First-principles data

Br-transfer step from adsorbed SiH3Br to the W(110) surface, SiH3Br* → SiH3* + Br* | optB88-vdW//rev-vdW-DF2 (remark: the same calculation in rev-vdW-DF2 missed its lab check; it probably has a faster way to split; the saddle is mainly another motion than the bond's breaking; further bonds break past the saddle) | intrinsic activation energy of the surface step, from the adsorbed reactant: 0.01 eV | apparent activation energy relative to the gas-phase reactant: -2.54 eV
[Cd(HPO4)(H2O)5] in aqueous solution, distorted octahedral, singlet, ligand bound by 1 phosphoryl O, protonated at phosphoryl O; ligand, in any protonation state: phosphate | ωB97M-V/SMD//B3LYP-D4 with no outer waters | energy of the highest occupied molecular orbital: -9.673 eV | E_LUMO (possibly a diffuse state): 0.367 eV | continuum solvation energy: -301.4 kJ/mol | dipole moment: 21.76 D
*NH3 → *NH2 + *H on CH2CHCH2*-precovered Mo(110), 2.7 CH2CHCH2* nm⁻², surface cell area 1.12 nm² | r²SCAN+rVV10//rev-vdW-DF2 (remark: not checked against measurements) | reaction energy at infinite separation of the adsorbed species: -1.05 eV
gas-phase dissociation Ni(PMe3) → Ni + PMe3 | r²SCAN-D4//ωB97X-D3(BJ) (remark: not checked against measurements; the double hybrid and the other functionals disagree; a ground state's spin is unsure; an electronic state is unsure) | D_0: 1.58 eV
PH3 adsorbed on chlorinated m-HfO2(-111) (2.3 nm⁻² terminal Cl, 6.9 nm⁻² bridging Cl), molecular adsorption, coverage 0.76 nm⁻² | r²SCAN+rVV10 | closest-contact distance between adsorbate P and surface Cl atoms not bonded to each other: 3.60 Å | largest P-H bond length change, adsorbed minus free molecule: -0.002 Å
5-layer stack of BN in Ab Ca Ab Ca Ac stacking, site order: bottom to top, uppercase = anion | rev-vdW-DF2 with spin-orbit coupling (remark: not checked against measurements) | valence band edge Ev relative to the upper vacuum level (at fractional position 0.95 along the line from Γ to K): -6.040 eV | layer-projected weight of the valence band maximum (VBM) on layer 1 from the bottom: 0.00 % | layer-projected weight of the valence band maximum (VBM) on layer 2 from the bottom: 0.00 % | layer-projected weight of the valence band maximum (VBM) on layer 3 from the bottom: 0.00 % | layer-projected weight of the valence band maximum (VBM) on layer 4 from the bottom: 36 % | layer-projected weight of the valence band maximum (VBM) on layer 5 from the bottom: 63 %
fcc Cu symmetric tilt Σ5 (310)/[001] GB with Mo solute, A = 0.81 nm² per solute | r²SCAN (remark: not checked against measurements) | surface segregation energy from a substitutional site in bulk Cu, solute at its most stable site on either fracture surface (negative if bound): -0.39 eV
bare TiN(100) surface, Cl atom (bonded to Ti of the surface) of reacted HCl (split into Cl (on Ti) and H (on Ti)), at a coverage of 0.86/nm² | r²SCAN on r²SCAN+rVV10 geometries (remark: other products may be lower) | initial-state Bader charge of Cl (no core hole): -0.68 e | final-state Bader charge of Cl, including the core-hole charge: -0.01 e | adsorbate Bader electron gain in the core-hole state (overstates charge transfer): 0.33
cubic AuGeLi2 (F-43m, no. 216), crystal structure from r2SCAN | r²SCAN+SOC | mean Fermi velocity vF: 10.2 ×10⁵ m/s
amorphous Al2O3 film surface with an areal OH density of 7.2/nm², reaction [C2H3O2]* + WF6 → F* + [C2H3O2]WF5* at a full inhibitor layer of acetic acid (bound by AcOH + OH* → C2H3O2* + H2O; 5.4 per nm²), cell footprint 1.11 nm², gas pressure set to 10 Pa | transition-state theory on optB88-vdW//r²SCAN+rVV10 (remark: not checked against measurements; an unconfirmed saddle; one patch of a glass that a learned potential made; other bonds change too; the product can fall back, so it assumes a further step that takes 1 s; the reference layer relaxed to a lower form; the slab has a lower form; with estimated vibrations) | log10 of the site-normalised net rate (s⁻¹) at 250 °C, parallel reactions not considered: -15.7 | log10 of the site-normalised net rate (s⁻¹) at 400 °C, parallel reactions not considered: -15.1 | log10 of the site-normalised net rate (s⁻¹) at 550 °C, parallel reactions not considered: -14.7
ZnH⁻ + Cl dissociation channel of isolated ZnHCl⁻ | ωB97M-V//ωB97X-D3(BJ) (remark: not checked against measurements) | ΔE of dissociation at 0 K: 4.07 eV
the gas-phase silylation BCl3 + SiH2Cl2 → BCl2SiHCl2 + HCl | PW6B95-D3(BJ)//ωB97X-D3(BJ) (remark: not checked against measurements) | H(TS) − H(separated reactants) at 298 K on the singlet (S = 0) surface: 178.3 kJ/mol
parallel bilayer of CdI2-type CaCl2 on InSe in AbbA CaB stacking, stacking listed bottom to top, anions in uppercase, layers strained to a common in-plane lattice constant | r²SCAN+rVV10 (remark: not checked against measurements) | valence band edge Ev relative to the upper vacuum level (at fractional position 0.22 along the line from Γ to K): -6.170 eV | layer-projected weight of the valence band maximum (VBM) on layer 1 from the bottom: 97 % | layer-projected weight of the valence band maximum (VBM) on layer 2 from the bottom: 3 % | zone-center conduction-band minimum (CBM) measured from the upper-surface vacuum level: -4.211 eV | projected weight of the lowest-energy conduction band state on layer 1 from the bottom: 98 % | projected weight of the lowest-energy conduction band state on layer 2 from the bottom: 2 %
rutile GeO2 (P42/mnm, no. 136), point defect Y_Ge, defect charge -1, concentration 1e20 cm⁻³, carrier-phonon scattering not included | HSE06 (partly with r²SCAN force constants) + T-matrix and Boltzmann transport (remark: the same calculation in r2SCAN missed its lab check on dopants that give free carriers; the defect's scattering is probably a little low) | average defect scattering rate of 1.5 THz phonons from the force-constant difference alone: 3.8 ns⁻¹ | average defect scattering rate of 2 THz phonons from the force-constant difference alone: 28 ns⁻¹ | average defect scattering rate of 3 THz phonons from the force-constant difference alone: 12 ns⁻¹ | average defect scattering rate of 4 THz phonons from the force-constant difference alone: 76 ns⁻¹ | average defect scattering rate of 6 THz phonons from the force-constant difference alone: 100 ns⁻¹ | average defect scattering rate of 8 THz phonons from the force-constant difference alone: 130 ns⁻¹
dissociation of CoO(Me-amd)* into Co(Me-amd)* and O* on the Co(0001) surface, Me-amd: N,N'-dimethylacetamidinate | optB88-vdW//rev-vdW-DF2 (remark: this method puts whole depositions too far uphill) | reaction energy at infinite separation of the adsorbed species: 0.17 eV
dissociative attachment process e + ZrCl3 → Cl⁻ + ZrCl2 in the gas phase | PBE0-D3(BJ)//ωB97X-D3(BJ) (remark: not checked against measurements) | thermodynamic threshold (T = 0 K): 1.69 eV
a-InGaZnO4 cooled at a rate of 3 × 10¹² K/s, Ga atom (neighbours O at 1.82, 1.82, 1.84 and 1.87 Å; nearest metal Zn at 2.99 Å), defect-free, melt-quenched sample 5 | HSE06 ΔSCF on r²SCAN geometries (remark: not checked against measurements; a learned potential made the glass) | Ga 2p core-level shift (CLS) from the mean Ga binding energy in the pristine film: -0.57 eV
4H-CSi, point defect W_Si, 4H polytype, charge 0, spin 1, on the quasi-cubic site of Si, about C3v symmetry, nucleus: W with 4 C at 2.02 to 2.07 Å, part of the defect and with the most spin | DD-PBE0 on HSE06 geometries (remark: transition-metal guests' couplings missed their lab check; much of the isotropic part may be the PAW potential's error; the PAW potential made test molecules' isotropic parts too large; the orbital term is left out, and may be large; the isotropic part lacks core polarization) | ¹⁸³W isotropic hyperfine coupling constant: -98.8 MHz
second transition state in the aqueous cleavage of the Si-N bond of SiH(NH2)2-NHSiH3 (a cluster model of hydrogen-rich nitride or polysilazane) by H3PO4, 3 further explicit waters, etchant at 1 mol/L, associative path; at this point: 2 H transfers | ωB97M-V/SMD//B3LYP-D4 | Si-N WBO (bond to leaving group): 0.79 | IAO-derived charge of the silicon center: 1.51 e | charge of the departing N atom in the intrinsic atomic orbital basis: -1.17 e
amorphous Si3N4 surface with 4.3 NH2 nm⁻² and 4.3 NH nm⁻², reaction Mo(CO)6 → Mo(CO)5* + CO at a full inhibitor layer of 1,2,4-triazole (bound by triazole + NH2* → C2H2N3* + NH3; 3.4 per nm²), cell footprint 1.16 nm², gas pressure set to 10 Pa | transition-state theory on r²SCAN+rVV10 (remark: not checked against measurements; its edge-sharing tetrahedra may be unusually reactive; one patch of a glass that a learned potential made; the slab has a lower form; with estimated vibrations) | log10 of the site-normalised net rate (s⁻¹) at 150 °C, parallel reactions not considered: -13.8 | log10 of the site-normalised net rate (s⁻¹) at 250 °C, parallel reactions not considered: -11.3 | log10 of the site-normalised net rate (s⁻¹) at 350 °C, parallel reactions not considered: -9.5
wurtzite-type AlN substituted with beryllium on 12.5% of the cation sites and compensating nitrogen vacancies on 4.17% of the nitrogen sites, zero external stress, random alloy modelled by one Al42Be6N46 SQS | PBEsol | open-circuit longitudinal sound velocity along the c axis: 10.56 km s⁻¹
isolated Mn⁰–Mo⁰ atom pair, most stable electronic state found | scalar-relativistic r²SCAN | HOMO level at 2 Å separation: -2.93 eV | HOMO level at 2.2 Å separation: -3.57 eV
gas-phase reaction AlMe2Cl + HF → AlMe2F + HCl | ωB97M-V//PBE0-D3(BJ) | enthalpy of reaction at 298 K: -22.7 kJ/mol | reaction free energy at 298 K and 1 bar: -25 kJ/mol | reaction free energy at 500 K and 1 bar: -27 kJ/mol | reaction free energy at 700 K and 1 bar: -29 kJ/mol
clean NiSi(010) slab (Miller indices referred to the Pnma cell with b shortest), Cl atom (bonded to Zr, and to 2 Ni of the surface) of intact adsorbed ZrCl4, at a coverage of 0.89/nm² | PBEsol ΔSCF on r²SCAN+rVV10 geometries (remark: its lab check passed, but had no case like this; the thin slab distorts; the surface is metastable, as it has a lower form; a bond of the surface opens) | chlorine 2p3/2 electron binding energy below the Fermi level after calibration against a single experimental peak: 199.28 eV